compound & system & method & remark & ΔE(free molecule + empty glass → pre-reaction complex) [eV] \\
\hline
amorphous phase of GeSe & reaction Ge-Se + H2O → Ge-OH + H-Se of one molecule with one Ge-Se bond, one bond selected for low E$_{TS}$, r = 2.52 Å, CN(attacked Ge) = 3 Se, CN(leaving Se) = 2 Ge, θ(Ge–Se–Ge) = 89° & rev-vdW-DF2 on r²SCAN+rVV10 geometries & not checked against measurements; a learned potential made the glass & -0.35 \\
normal-density SiO$_2$ continuous random network generated by bond switching & reaction Si-O + H2 → Si-H + H-O of one molecule with one Si-O bond, site selected as typical, Si–O distance 1.61 Å, first shell of 4 O for the attacked Si and 2 Si for the leaving O, Si–O–Si = 146° & r²SCAN+rVV10 & not checked against measurements; the glass is a bond-switching model & 0.08 \\
amorphous phase of CaMgSi$_2$O$_6$ & reaction Si-O + HF → Si-F + H-O of one molecule with one Si-O bond, site selected as typical, Si–O distance 1.65 Å, first shell of 4 O for the attacked Si and 2 Si for the leaving O, Si–O–Si = 121° & r²SCAN on r²SCAN+rVV10 geometries & not checked against measurements; a learned potential made the glass; other bonds change too; the search is unsure in glasses with a metal & -0.65 \\
amorphous phase of ZnSnO$_3$ & reaction Sn-O + H2 → Sn-H + H-O of one molecule with one Sn-O bond, a single bond of length 1.96 Å selected for low TS energy, target Sn bound to 5 O, departing O bound to 2 Zn plus 1 Sn at 104° and 124° from the bond & rev-vdW-DF2 on r²SCAN+rVV10 geometries & not checked against measurements; a learned potential made the glass; the search is unsure in glasses with a metal; the energy may include a settling of the glass & 0.71 \\
amorphous La2Si2O7 & reaction La-O + NH3 → La-NH2 + H-O of one molecule with one La-O bond, at one 2.68 Å bond picked as typical, with the attacked La bonded to 7 O, and the leaving O to 1 Si and 3 La at angles of 88°, 102° and 105° to the bond & PBE0-D3(BJ) on r²SCAN+rVV10 geometries & not checked against measurements; a learned potential made the glass; other bonds change too; the search is unsure in glasses with a metal; includes a lasting rearrangement of the glass & 0.86 \\
BPSG oxide with atomic ratios B/Si = 3/14 and P/Si = 2/14 (simulation cell Si$_{28}$B$_6$P$_4$O$_{75}$) & reaction P-O + CH3OH → P-OCH3 + H-O of one molecule with one P-O bond, one typical site, d(P–O) = 1.57 Å, ∠P–O–Si = 123°, attacked P coordination 4 O, leaving O coordination 1 P + 1 Si & r²SCAN+rVV10 & not checked against measurements; the glass is a bond-switching model & -0.67 \\
borosilicate glass (Si$_{30}$B$_8$O$_{72}$ model, Si:B = 15:4) & reaction Si-O + H2 → Si-H + H-O of one molecule with one Si-O bond, site selected as typical, Si–O distance 1.62 Å, first shell of 4 O for the attacked Si and 2 Si for the leaving O, Si–O–Si = 136° & PBE0-D3(BJ) on r²SCAN+rVV10 geometries & not checked against measurements; the glass is a bond-switching model & 0.06 \\
amorphous phase of Al$_3$O$_3$N & reaction Al-N + NH3 → Al-NH2 + H-N of one molecule with one Al-N bond, one typical bond, r(Al–N) = 1.92 Å, CN(attacked Al) = 2 O + 2 N, CN(leaving N) = 4 Al, θ at N = 100°, 101°, 113° relative to the bond & r²SCAN+rVV10 & not checked against measurements; a learned potential made the glass; other bonds change too; the search is unsure in glasses with a metal; includes a lasting rearrangement of the glass & 1.48 \\
amorphous phase of GeSe$_2$ & reaction Se-Se + H2S → Se-SH + H-Se of one molecule with one Se-Se bond, at one 2.34 Å bond picked for a low transition state and for a low product, with the attacked Se bonded to 1 Se and 1 Ge, and the leaving Se to 1 Se and 1 Ge at an angle of 101° to the bond & r²SCAN on r²SCAN+rVV10 geometries & not checked against measurements; a learned potential made the glass; counted from a lower form of the glass & -0.18 \\
amorphous phase of InGaZnO$_4$ & reaction Ga-O + H2O → Ga-OH + H-O of one molecule with one Ga-O bond, for cleavage of an individual 1.91 Å Ga–O bond chosen for a low-lying transition state, target Ga bearing 5 O, departing O shared by 2 Ga and 1 In at 104° and 105° to that bond & rev-vdW-DF2 on r²SCAN+rVV10 geometries & not checked against measurements; a learned potential made the glass; other bonds change too; the search is unsure in glasses with a metal & -0.99 \\
amorphous SiOCN with 11% H (modelled as Si40O40N18C10H14) & reaction Si-O + HBr → Si-Br + H-O of one molecule with one Si-O bond, at one 1.61 Å bond picked as typical, with the attacked Si bonded to 2 O, 1 N and 1 C, and the leaving O to 2 Si at an angle of 152° to the bond & rev-vdW-DF2 on r²SCAN+rVV10 geometries & not checked against measurements; the glass is a bond-switching model & -0.51 \\
hydrogenated amorphous silicon carbide (a-SiC:H, 42 at.% H, Si$_{40}$C$_{44}$H$_{60}$ cell) & reaction Si-C + H2S → Si-SH + H-C of one molecule with one Si-C bond, one typical bond, r(Si–C) = 1.86 Å, CN(attacked Si) = 1 H + 3 C, CN(leaving C) = 4 Si, θ at C = 95°, 104°, 109° relative to the bond & PBE0-D3(BJ) on r²SCAN+rVV10 geometries & not checked against measurements; the glass is a bond-switching model & 0.27 \\
amorphous GeS2 & reaction Ge-S + HCl → Ge-Cl + H-S of one molecule with one Ge-S bond, at one 2.27 Å bond picked as typical, with the attacked Ge bonded to 4 S, and the leaving S to 2 Ge at an angle of 82° to the bond & rev-vdW-DF2 on r²SCAN+rVV10 geometries & not checked against measurements; a learned potential made the glass & -0.34 \\